{"compound": "P6_3mc ZnO", "system": "(0001)-oriented film, -2% biaxial strain", "method": "DFT (r2SCAN)", "remark": "not checked against measurements", "longitudinal sound speed along c at open circuit [km/s]": 6.88}
{"compound": "La-doped m-ZrO2 (P21/c), 6.25 cat% La, with 1.56% compensating O vacancies", "system": "Zr30La2O63 SQS supercell, one configuration, matched to the polar phase's (111) plane at 0% biaxial strain, own lowest-energy orientation", "method": "DFT-PBEsol", "remark": "not checked against measurements", "shortest edge of the pseudocubic cell [Å]": 4.957, "middle edge of the pseudocubic cell [Å]": 5.099, "longest edge of the pseudocubic cell [Å]": 5.308}
{"compound": "m-ZrO2 (-101) slab in vacuum (P21/c, 8 cation layers)", "system": "HCl uptake: 1 per 35 Å² per face", "method": "r2SCAN+rVV10", "remark": "not checked against measurements", "change from the bulk in the spacing between cation layers 1 and 2 (counted from the surface, mean of both faces) [%]": -5.3, "change from the bulk in the spacing between cation layers 2 and 3 (counted from the surface, mean of both faces) [%]": 3.5, "change from the bulk in the spacing between cation layers 3 and 4 (counted from the surface, mean of both faces) [%]": 0.4, "change from the bulk in the spacing between cation layers 4 and 5 (counted from the surface, mean of both faces) [%]": 0.1}
{"compound": "NH/CoSi2(111) (Si-terminated)", "method": "r2SCAN+rVV10//rev-vdW-DF2", "remark": "the same calculation in rev-vdW-DF2 missed its lab check", "formation energy (against NH3(g) and H2(g)) [eV]": 0.42}
{"compound": "H-covered Si(001)-2×1", "system": "band of the Si-H stretch of SiH2 bonded to two Si (4 modes per cell) at the reacting site before the step H* + H* → H2(g) (with one atom from each of two neighbouring top atoms that aren't dimerised (SiH-H and SiH-H); each site atom also has an outer H), 2.4 nm² cell", "method": "DFT-PBEsol", "remark": "not checked against measurements", "infrared intensity (per cell, field normal to the surface) [km/mol]": 21}
{"compound": "protolysis reaction Al(CH3)3(g) + (CH3)3CNH2(g) → Al((CH3)3CNH)(CH3)2(g) + CH4(g)", "method": "transition-state theory with Eckart tunneling on PW6B95-D3(BJ)//ωB97X-D3(BJ)", "remark": "the same calculation in ωB97M-V missed its lab check on rates", "log10 of the rate constant in cm³ molecule⁻¹ s⁻¹ (100 °C, high-pressure limit)": -17.1, "log10 of the rate constant in cm³ molecule⁻¹ s⁻¹ (200 °C, high-pressure limit)": -16.7, "log10 of the rate constant in cm³ molecule⁻¹ s⁻¹ (300 °C, high-pressure limit)": -16.4, "log10 of the rate constant in cm³ molecule⁻¹ s⁻¹ (400 °C, high-pressure limit)": -16.1}
{"compound": "(211) twin interface in C11b-type WSi2", "method": "DFT-PBEsol", "remark": "not checked against measurements", "work of separation [J/m²]": 3.68}
{"compound": "Ge", "system": "nitrogen at a substitutional site (N_{Ge}), at the measured lattice, charge 0, Td symmetry, local vibrational mode: the only one, 3-fold degenerate", "method": "RPBE", "remark": "the cell may be too small; may depend on the cell's size and k-points", "harmonic wavenumber [cm-1]": 368}
{"compound": "In(SiH3)(g) + e⁻ → In(g) + SiH3⁻(g)", "method": "CCSD(T)//ωB97X-D3(BJ)", "remark": "not checked against measurements", "thermochemical threshold energy at 0 K [eV]": 0.65}
{"compound": "Ga2O3 (amorphous)", "system": "H atom (of a hydroxyl; nearest O at 0.980 and 1.76 Å; its O has Ga at 1.89 Å (which has 5 O), Ga at 1.96 Å (5 O)) at interstitial H (charge -1; as a hydroxyl; nearest metals Ga at 2.4 Å, Ga at 2.4 Å, Ga at 2.5 Å, Ga at 2.8 Å and Ga at 3.2 Å)", "method": "HSE06 on r2SCAN geometries", "remark": "such values missed their lab check, which had only other elements; a learned potential made the glass; metals trap two of the electrons, and in HSE06 such forms are almost never as stable as charge +1; includes a lasting rearrangement of the glass", "quadrupole coupling C_Q of ²H [MHz]": 0.241, "field-gradient asymmetry η": 0.09}
{"compound": "native oxide of tungsten, modeled as amorphous WO3 with 4.1 OH per nm²", "system": "reaction O-H* + Ru(tmm)(CO)3 → O-Ru(CO)3(tmm·H)* (Ru(tmm)(CO)3 = tricarbonyl(trimethylenemethane)ruthenium) at a full inhibitor layer of trimethoxy(propyl)silane (bound by Si(nPr)(OMe)3 + H* → SiC5H13O2* + CH4O; 2.0 per nm²), 1.46 nm² periodic slab model", "method": "optB88-vdW//r2SCAN+rVV10", "remark": "not checked against measurements; a structure isn't fully relaxed; from a constrained structure, not a true saddle; one patch of a glass that a learned potential made; other bonds change too; the true top may be higher", "transition-state energy (relative to the separated reactants) [eV]": 0.84, "activation barrier (from the adsorbed state) [eV]": 1.57, "shift of the transition-state energy by the inhibitor (inhibited less uninhibited surface, each at its best site) [eV]": 0.72}
{"compound": "bare Ru(0001)", "system": "reaction [C5H14NSi]* + Hf(NMe2)4 → NMe2* + [C5H14NSi]Hf(NMe2)3* (Hf(NMe2)4 = tetrakis(dimethylamido)hafnium) at a full inhibitor layer of (dimethylamino)trimethylsilane (bound by SiMe3(NMe2) → SiC5H14N* + ½ H2; 1.9 per nm²), 1.57 nm² cell", "method": "rev-vdW-DF2//r2SCAN+rVV10", "remark": "not checked against measurements; from a constrained structure, not a true saddle", "transition-state energy (relative to the separated reactants) [eV]": 1.61, "activation barrier (from the adsorbed state) [eV]": 2.19}
{"compound": "C", "space_group": "Fd-3m", "system": "interstitial N, charge -1, no free-carrier scattering, 1e20 defects/cm³", "method": "r2SCAN + T-matrix and Boltzmann transport", "remark": "this method missed its lab check on dopants that give free carriers", "lattice thermal conductivity at 300 K (with only the defect's force-constant change, as if it had no mass) [W/(m K)]": 1040}
{"compound": "alpha-quartz SiO2", "space_group": "P3221", "system": "pair made of a fluorine interstitial and substitutional aluminum on the silicon site (F_{i}–Al_{Si}), charge -1, spin 1/2, about C1 symmetry, nucleus: Si with 4 O at 1.59 to 1.62 Å, 3.14 Å from the atom with the most spin", "method": "hybrid DFT (HSE06)", "net spin on the atom (in its Voronoi cell) [electrons]": -0.001}
{"compound": "otherwise H-covered 4H-SiC(0001)", "system": "reaction SiH3* + H* → SiH2* + H2(g) (elimination from an adsorbed fragment; the group's H leaves with the other site's H, and its Si atom bonds to that site) at two neighbouring top atoms (Si-SiH3 and Si-H), 0.98 nm² cell", "method": "HSE06-D3(BJ)//r2SCAN+rVV10 with a CCSD(T) cluster correction", "remark": "not checked against measurements", "reaction energy (to the separated products) [eV]": 1.62, "reaction energy (to the adsorbed products, before desorption) [eV]": 1.58, "desorption energy of the gaseous product [eV]": 0.05}
{"compound": "acetic acid adsorbed on a free monolayer of MoS2, with one top S in 16 missing", "system": "non-dissociative adsorption, θ = 0.72 nm⁻²", "method": "HSE06-D3//r2SCAN+rVV10", "remark": "not checked against measurements", "adsorption energy (negative if bound) [eV]": -0.46}
{"compound": "gas-phase dissociative electron attachment e⁻ + AlH2(OEt) → AlH(OEt) + H⁻", "method": "ωB97M-V//ωB97X-D3(BJ)", "remark": "not checked against measurements", "thermochemical threshold energy at 0 K [eV]": 2.89}
{"compound": "zircon-type HfSiO4", "system": "pair made of a hydrogen interstitial and substitutional boron on the silicon site (H_{i}–B_{Si}), most stable geometry for each charge state", "method": "DFT (r2SCAN)", "remark": "not checked against measurements", "relaxation volume (charge +1, Fermi level at the valence band top) [Å³]": -4.3, "relaxation volume (charge +1, Fermi level at the conduction band bottom) [Å³]": -0.3}
{"compound": "elementary step N2* → 2 N* on CoSi(100) with mixed Co/Si termination", "method": "optB88-vdW//rev-vdW-DF2", "remark": "the same calculation in rev-vdW-DF2 missed its lab check", "activation barrier from the adsorbed reactant [eV]": 2.60, "energy of the transition state relative to the gas-phase reactant [eV]": 1.62}
{"compound": "bare copper(111)", "system": "RuO4 adsorbed on a full inhibitor layer of benzotriazole (bound by benzotriazole → C6H4N3* + ½ H2; 4.7 per nm²), 1.48 nm² periodic slab model", "method": "transition-state theory on optB88-vdW//r2SCAN+rVV10", "remark": "not checked against measurements; it binds more strongly between the inhibitors; the adsorbed precursor is ionized, so this holds only at about one per cell; with estimated vibrations", "Arrhenius activation energy of molecular desorption (250 °C) [eV]": 0.65, "log10 of the rate constant of molecular desorption in s⁻¹ (150 °C)": 7.7, "log10 of the rate constant of molecular desorption in s⁻¹ (250 °C)": 9.2, "log10 of the rate constant of molecular desorption in s⁻¹ (350 °C)": 10.2}
{"compound": "Ge + S dissociation channel of the isolated GeS molecule", "method": "r2SCAN-D4//ωB97X-D3(BJ)", "remark": "not checked against measurements; an atom's spin-orbit lowering may be too small", "bond dissociation energy at 0 K [eV]": 5.70}
{"compound": "amorphous In-Ga-Zn-O (In:Ga:Zn = 4:2:3)", "system": "Zn atom (bonded to 4 O at 1.93 to 2.06 Å), undefected host, quenched structure no. 4", "method": "HSE06 on r2SCAN geometries", "remark": "such values missed their lab check; a learned potential made the glass", "quadrupole coupling C_Q of ⁶⁷Zn [MHz]": 24.0}
{"compound": "dissociation step *cyclo[CH2CH2CHCHCH] → *CpH + *H on the (100) surface of TiN (N/Ti-terminated)", "method": "rev-vdW-DF2", "remark": "this method missed its lab check", "activation barrier from the adsorbed reactant [eV]": 1.19}
{"compound": "ZrO2 in the tetragonal P42/nmc structure with Ba replacing 3.12% of the cations, charge-balanced by vacancies on 1.56% of the O sites", "system": "Zr31BaO63 SQS supercell, one configuration, matched to the polar phase's (001) plane at +1% biaxial strain, own lowest-energy orientation", "method": "DFT (LDA)", "remark": "the same calculation in r2SCAN+rVV10 missed its lab check; the tetragonal cell is distorted, and is tetragonal only on average", "energy relative to the polar Pca21 film [meV per formula unit]": 26.9}
{"compound": "NiSi2", "space_group": "Fm-3m", "system": "(111) cleavage, C1 (fluorite) structure, split across an interplanar gap of 1.55 Å, exposing silicon on each side", "method": "DFT (r2SCAN)", "rigid separation energy (at a rigid opening of 1.05 Å) [J/m²]": 1.828, "rigid separation energy (at a rigid opening of 1.4 Å) [J/m²]": 2.058, "rigid separation energy (at a rigid opening of 1.9 Å) [J/m²]": 2.231, "rigid separation energy (at a rigid opening of 2.6 Å) [J/m²]": 2.340, "rigid separation energy (at a rigid opening of 3.6 Å) [J/m²]": 2.404, "rigid separation energy (rigidly separated, far apart) [J/m²]": 2.433}
{"compound": "O interstitial near the interfaces of HfO2 on SiO2 on Si(001)", "system": "SiO2/Si(001) interface 1 (upper Si face), 1.1 Å into the a-SiO2, bound to 2 Si in the 0 charge state and 2 Si in the -2 state", "method": "HISS", "remark": "one site in one model; the defect moves or rebonds away from this site; not converged with the cell's size; its depth differs with its charge; the same calculation in HSE06 missed its lab check", "effective correlation energy U (charge -1) [eV]": -9.53}
{"compound": "Al(100) surface", "space_group": "Fm-3m", "system": "assuming the surface does not reconstruct", "method": "DFT-PBEsol", "remark": "not checked against measurements", "surface energy [J/m²]": 1.10, "lab value": "Al (Fm-3m): mean surface energy 1.08 J/m² (polycrystal)"}
{"compound": "free pair of neutral silver and lutetium atoms", "system": "μ < 0 if Lu is δ−, lowest-energy electronic solution found", "method": "scalar-relativistic r2SCAN", "dipole moment (0.4 Å apart) [D]": 0.66, "dipole moment (0.45 Å apart) [D]": -0.72, "dipole moment (0.5 Å apart) [D]": 1.59, "dipole moment (0.6 Å apart) [D]": 4.20, "dipole moment (0.7 Å apart) [D]": -0.04, "dipole moment (0.8 Å apart) [D]": 4.42}
{"compound": "m-HfO2", "system": "substitutional arsenic on the hafnium site (As_{Hf}), charge 0, spin 1/2, about C1 symmetry, nucleus: O with 1 As at 1.81 Å and 2 Hf at 2.12 to 2.14 Å, 1.81 Å from the atom with the most spin", "method": "r2SCAN on HSE06 geometries", "remark": "this charge is never the stable one", "quadrupole coupling eQVzz/h of ¹⁷O [MHz]": -5.43, "net spin on the atom (in its Voronoi cell) [electrons]": 0.049}
{"compound": "gas-phase reaction TaF4(NMe2) → TaF3(NMe2) + F", "method": "a collision-limit estimate on r2SCAN-D4//PBE0-D3(BJ)", "remark": "not checked against measurements", "log10 of an upper bound on the high-pressure rate constant in s⁻¹ (200 °C)": -47.6, "log10 of an upper bound on the high-pressure rate constant in s⁻¹ (300 °C)": -36.3, "log10 of an upper bound on the high-pressure rate constant in s⁻¹ (400 °C)": -28.3}
{"compound": "amorphous Si3N4 with 4.3 NH2 and 4.3 NH per nm²", "system": "surface N atom (bonded to 3 Si, and to Hf of the adsorbate; 1.5 Å below the adsorbate-free surface's top heavy atom) beside intact adsorbed HfBr4, coverage 0.86 per nm²", "method": "r2SCAN+rVV10", "remark": "one small patch, and a learned potential made the glass; the surface is metastable, as it has a lower form; at best metastable, as a reacted form is lower", "shortest bond length N-Si [Å]": 1.80, "longest bond length N-Si [Å]": 1.86, "bond length N-Hf (to the adsorbate) [Å]": 2.32}
{"compound": "substitutional N on the O site in the TaN(001)/m-HfO2(001)/TaN(001) metal–insulator–metal stack", "system": "distance to the outermost electrode plane 2.1 Å, interface 1, neighbours: 2 Hf, 1 Ta, sheet density 7.5×10¹³ cm⁻²", "method": "hybrid DFT (HSE06)", "remark": "one site in one model; includes a wider rearrangement of the stack; only its sign was checked against measurements", "shift of the electron barrier (positive if the effective work function rises) [eV]": -0.33}